Calculations on Ge2SeSn2Te3 (I4/mmm) with GGA-PBEsol yield a formation energy of -0.18 eV/atom.
Calculations on Y3LuS4Te2 (P-1) (P-1 order with 36% unlike pairs) with GGA-PBEsol yield a formation energy of -1.87 eV/atom.
Calculations on TiWO5 (titanium tungsten oxide) (Cm) with GAM (remark: doubtful: it includes the strain energy of another functional's geometry) yield a formation energy of -2.03 eV/atom.
With PET-OMAD-S (machine-learned potential), we obtain for MgNa2SSe3Sn (Cm) (remark: without LO-TO splitting) a highest zone-center phonon of 323 cm-1.